[DFT-PBEsol] PdNiGe2(100) (space group Pmn2_1), 7.0 Å thick: surface energy per unit area = 1.5 J m⁻²